Simulation summary

DFT (r2SCAN) gives an extra Sn atom in amorphous Ni55W45 (relaxed from the largest voids, mean over sites) (remark: this method missed its lab check; a learned potential made the glass; other atoms move most in some hops; single hops understate the barrier to diffusion) a smallest single-jump activation barrier of 2.18 eV.
DFT (r2SCAN) gives an excess P atom in non-crystalline Ti35Al15N50 (relaxed from the largest voids, site-averaged) (remark: this method missed its lab check; a learned potential made the glass; other atoms move most in some hops; some hops don't start from their lowest state; single hops understate the barrier to diffusion) a smallest single-jump activation barrier of 1.55 eV and a dissolution energy at the saddle point of the lowest-barrier hop, relative to bulk P of 1.49 eV.
RPBE on r2SCAN geometries gives an excess In atom in non-crystalline Hf41Si11N48 (relaxed from the largest voids, site-averaged) (remark: the same calculation in r2SCAN missed its lab check; a learned potential made the glass; single hops understate the barrier to diffusion) a smallest single-jump activation barrier of 1.60 eV and a dissolution energy at the saddle point of the lowest-barrier hop, relative to bulk In of 3.22 eV.
DFT (r2SCAN) predicts that an excess Re atom in non-crystalline TiSi (relaxed from the largest voids, site-averaged) (remark: this method missed its lab check; a learned potential made the glass; single hops understate the barrier to diffusion) has a smallest single-jump activation barrier of 1.41 eV and a dissolution energy at the saddle point of the lowest-barrier hop, relative to bulk Re of 1.40 eV.
RPBE on r2SCAN geometries gives an excess Re atom in non-crystalline Ti42Si8N50 (relaxed from the largest voids, site-averaged) (remark: the same calculation in r2SCAN missed its lab check; a learned potential made the glass; the glass settled further at some sites; single hops understate the barrier to diffusion) a smallest single-jump activation barrier of 1.63 eV and a dissolution energy at the saddle point of the lowest-barrier hop, relative to bulk Re of 2.80 eV.
RPBE on r2SCAN geometries predicts that an excess Hf atom in non-crystalline ZrB2 (relaxed from the largest voids, site-averaged) (remark: the same calculation in r2SCAN missed its lab check; a learned potential made the glass; other atoms move most in some hops; the glass settled further at some sites; single hops understate the barrier to diffusion) has a smallest single-jump activation barrier of 3.86 eV and a dissolution energy at the saddle point of the lowest-barrier hop, relative to bulk Hf of 3.96 eV.
DFT (r2SCAN) predicts that an extra La atom in amorphous W36Si14N50 (relaxed from the largest voids, mean over sites) (remark: this method missed its lab check; a learned potential made the glass; the glass settled further at some sites; single hops understate the barrier to diffusion) has a smallest single-jump activation barrier of 2.76 eV and a dissolution energy at the saddle point of the lowest-barrier hop, relative to bulk La of -0.04 eV.
PBEsol on r2SCAN geometries predicts that an excess Sn atom in non-crystalline W64B20N16 (relaxed from the largest voids, site-averaged) (remark: the same calculation in r2SCAN missed its lab check; a learned potential made the glass; a lower path may be missing; other atoms move most in some hops; single hops understate the barrier to diffusion) has a smallest single-jump activation barrier of 3.56 eV.
DFT (r2SCAN) predicts that an excess Re atom in non-crystalline Ni60Nb40 (relaxed from the largest voids, site-averaged) (remark: this method missed its lab check; a learned potential made the glass; single hops understate the barrier to diffusion) has a smallest single-jump activation barrier of 1.69 eV.